First-principles data

formula; symmetry; system; method; remark; result
reaction Mo((CH3)3CN)2(N(CH3)2)(NH)* → Mo((CH3)3CN)2(NH)* + N(CH3)2* on Mo/N-terminated β-Mo2N(001); -; -; harmonic transition-state theory on optB88-vdW//rev-vdW-DF2; "the same calculation in rev-vdW-DF2 missed its lab check on barriers; the program warned about an electronic state"; "log10 of the forward rate constant in s⁻¹ at 200 °C 4.5; log10 of the forward rate constant in s⁻¹ at 300 °C 6.1; log10 of the forward rate constant in s⁻¹ at 400 °C 7.2; log10 kb (s⁻¹ per site, unit coverages) at 300 °C 8.4"
wurtzite AlN; P63mc; P on Al's site, charge -2, atom: Al with 5 N at 1.93 to 2.07 Å, 4.6 Å from the defect; r2SCAN; -; "ground-state Bader charge of Al 2.42 e; change in Al Bader charge relative to the perfect crystal 0.02 e"
wurtzite ZnO; P63mc; Co on Zn's site, charge 0, spin 3/2, about C3v symmetry, nucleus: Zn with 4 O at 1.97 to 1.98 Å, 3.21 Å from the atom with the most spin, mean of 3 alike; DD-PBE0 on HSE06 geometries; the isotropic part lacks core polarization; "isotropic hyperfine coupling constant of ⁶⁷Zn 0.39 MHz; ⁶⁷Zn dipolar hyperfine coupling T (A∥ = a_iso + 2T) 0.15 MHz"
single gas-phase pair of neutral H and P atoms; -; lowest state found, head-on (180° c.m. scattering), c.m. energies; scalar-relativistic CCSD(T); not checked against measurements; "distance of closest approach at 1 eV 0.993 Å; distance of closest approach at 3 eV 0.932 Å; distance of closest approach at 10 eV 0.802 Å; distance of closest approach at 30 eV 0.628 Å; distance of closest approach at 100 eV 0.4014 Å; distance of closest approach at 300 eV 0.228 Å"
single Rh adatom at a B-type step on Rh(111) with Ta in every other edge site; -; -; transition-state theory on PBEsol; "the same calculation in r2SCAN+rVV10 missed its lab check on barriers; the added element's arrangement is assumed; the prefactor is assumed, and may be tenfold off; only a scale, as the barrier is under 3 kT"; rate constant k(400 °C) per path for descent of the step by the exchange mechanism 1.2e+11 s⁻¹
Ti(CH3CH(CH3)OH)(CH3CH(CH3)O)N adsorbed on N/Ti-terminated TiN(100); -; -; optB88-vdW//rev-vdW-DF2; the same calculation in rev-vdW-DF2 missed its lab check; formation energy E_f with respect to solid titanium and gaseous CH4, H2O, NH3 and H2 0.72 eV
β-Si3N4(0001) with 6.0 NH2 and 6.0 NH per nm²; -; "surface N atom (bonded to 2 H and Si, and to Si of the adsorbate; donating an H bond to N; level with the adsorbate-free surface's top heavy atom) beside intact adsorbed SiCl4, coverage 0.67 per nm²"; PBEsol ΔSCF on r2SCAN+rVV10 geometries; its lab check passed, but had no case like this; "N 1s binding energy (referenced to the vacuum level of the adsorbate-free surface, calibrated to one measured line) 403.34 eV; N 1s BE shift from the substrate signal 2.79 eV"
gaseous LaCl3(NH3); -; name: amminetrichlorolanthanum; ωB97X-D3(BJ); -; "zero-point energy 1.109 eV; lowest harmonic frequency 37 cm^-1; highest normal-mode frequency (harmonic) 3604 cm^-1"
A15 Nb3Te; -; r2SCAN-optimized geometry; r2SCAN; -; "Sharvin conductance per unit area through the (001) plane 0.616 ×10¹⁵ S/m²; Sharvin conductance per unit area through the (110) plane 0.567 ×10¹⁵ S/m²; Sharvin conductance per unit area through the (111) plane 0.568 ×10¹⁵ S/m²"
β-gallium sesquioxide; -; complex of a F-on-O substitution and a missing Ga atom, charge state +1, S = 3/2, at the Ga site coordinated by 4 O (average distance 1.84 Å) and the O site coordinated by 3 Ga (average distance 1.91 Å), approximately Cs symmetry; HSE06; the ground state is unsure; "sum of F atomic spin populations 0.00 electrons; sum of Ga atomic spin populations -0.05 electrons; sum of O atomic spin populations 3.05 electrons"
tetragonal P42/nmc Hf0.5Zr0.5O2 with Lu substituting 12.5% of the cation sites and charge-compensating vacancies on 3.12% of the O sites; -; relaxed lattice parameters and positions (zero stress), one Hf14Zr14Lu4O62 SQS, no configurational averaging; r2SCAN+rVV10; -; "effective coordination number of O 3.5; mean bond distance of O to its bonded neighbours 2.163 Å"
sphalerite-structure GaN:La (8.33 at.% of cations); -; relaxed lattice parameters and positions (zero stress), one Ga44La4N48 SQS, no configurational averaging; r2SCAN; not checked against measurements; unit-cell parameter a 4.586 Å
a-InGaO (In:Ga = 1:1); -; "O atom (bonded to 3 In and 1 Ga; 2.73 Å from the defect) at an O vacancy (charge +2; the missing O was bonded to 3 In and 1 Ga; nearest metals Ga at 2.0 Å, In at 2.3 Å, In at 2.5 Å, In at 2.7 Å and In at 3.3 Å)"; r2SCAN; "not checked against measurements; a learned potential made the glass; without the cell's charged background, about 0.2 eV higher per unit of positive charge; with the core hole its sign may differ"; "initial-state ΔBE(O 1s) vs. the O mean in the defect-free film 0.80 eV; O 1s binding energy shift in the initial-state approximation, relative to the same atom without the defect 0.31 eV"
a C dangling bond (backed by three Si) near the interface of SiO2 on the polar faces of 4H-SiC (model 4); -; 0.9 Å into the 4H-SiC from interface 2, the C face, (000-1), of 4H-SiC against SiO2; HSE06; one site in one model; "net spin magnetic moment in charge state +1 0.00 μB; nearest-neighbour distance of the C atom (C–Si), q = +1 1.868 Å; IAO charge of the C atom, charge state +1 -0.59 e"
gaseous Al(NHtBu); -; name: (tert-butylamido)aluminium; ωB97M-V//ωB97X-D3(BJ); not checked against measurements; adiabatic ionization potential 7.86 eV
gas-phase ion-pair dissociation e⁻ + NbO(OH)2 → Nb(OH)2⁺ + O⁻ + e⁻; -; -; CCSD(T)//ωB97X-D3(BJ); "not checked against measurements; some of this molecule's thresholds have a large triples correction"; thermodynamic threshold energy at 0 K 13.15 eV
gas-phase reaction between WF6 and SiH3 yielding WF5 and SiH3F by abstraction; -; -; transition-state theory with Eckart tunneling on ωB97M-V//ωB97X-D3(BJ); "not checked against measurements; strong spin-orbit coupling is left out"; "log10 P_rxn (per collision, T = 100 °C, high-pressure limit) -7.5; log10 P_rxn (per collision, T = 200 °C, high-pressure limit) -6.6; log10 P_rxn (per collision, T = 300 °C, high-pressure limit) -6.0; log10 P_rxn (per collision, T = 400 °C, high-pressure limit) -5.6"
gas-phase reaction Ru(C6H6) + Si(NH2)4 → RuH(NHSi(NH2)3)(C6H6); -; "second reactant: a molecular model of an amino group; surface modeled: silicon nitride"; ωB97M-V//ωB97X-D3(BJ) (ωB97X-V for some structures); "not checked against measurements; another of the model's groups binds in the highest saddle, which may lie too low"; activation enthalpy at 298 K relative to the separated reactants on the triplet surface 16.7 kJ mol⁻¹
electron-impact dissociative attachment of FeF2(CO) gas forming FeF(CO) and F⁻; -; -; ωB97M-V//ωB97X-D3(BJ); not checked against measurements; thermodynamic threshold energy at 0 K 1.67 eV
reaction Co(Me-amd)* → Co* + Me-amd* on Al/Co-terminated CoAl(110); -; Me-amd: N,N'-dimethylacetamidinate; harmonic transition-state theory on r2SCAN+rVV10//rev-vdW-DF2; "the same calculation in rev-vdW-DF2 missed its lab check on barriers; the energy of spin polarization is rev-vdW-DF2's; the program warned about an electronic state; may be too high, as its change with spin is borrowed; the slab's lower magnetic state isn't used"; "log10 of the forward rate constant in s⁻¹ at 200 °C 7.8; log10 of the forward rate constant in s⁻¹ at 300 °C 8.7; log10 of the forward rate constant in s⁻¹ at 400 °C 9.4; log10 kb (s⁻¹ per site, unit coverages) at 300 °C 7.4"
Ce-doped tetragonal HfO2 (P42/nmc) with 6.25% of the cation sites substituted; -; polar-phase (111) in-plane lattice, ε∥ = -3%, this phase in its lowest-energy epitaxial orientation, single quasirandom Hf30Ce2O64 supercell; r2SCAN+rVV10; "not checked against measurements; the tetragonal cell is distorted, and is tetragonal only on average"; direction-averaged optical permittivity 4.75
a-Al2O3 with an OH site density of 7.2 sites/nm²; -; RuO4 adsorbed, supercell area of 1.11 nm²; rev-vdW-DF2//r2SCAN+rVV10; "not checked against measurements; includes a surface proton's move; one patch of a glass that a learned potential made; the slab has a lower form"; molecular adsorption energy (negative if bound) -0.70 eV
4H-carborundum; -; Mo interstitial, energetically preferred configuration in each charge state; r2SCAN; "the spin is unsure; not checked against measurements"; "E(2+/1+) - E_VBM 0.48 eV; pressure dependence of the (+2/+1) level above EV, d(ET − EV)/dP 0 meV/GPa; d[EC − ε(+2/+1)]/dP 2 meV/GPa"
Mo(N(CH3)2)2 adsorbed on Si-terminated tetragonal MoSi2(112) precovered with 14.5 Si per nm²; -; 1.65 nm² cell; optB88-vdW//rev-vdW-DF2; "the same calculation in rev-vdW-DF2 missed its lab check on clean surfaces; the surface itself rearranges; the search may have missed a lower arrangement of the layer; the clean surface's cell may differ in width"; ΔE_ads relative to the clean surface (positive = weaker adsorption) 1.42 eV